First-principles data

Q: What does PBEsol+U give for rhombohedral Sr₂MgV₂O₈ [R-3m, rhombohedral] (remark: doubtful: it includes the strain energy of another functional's geometry)?
A: The enthalpy of mixing ΔH_mix from the R-3m end members Sr₃V₂O₈ and Mg₃V₂O₈ is 89.31 meV/atom.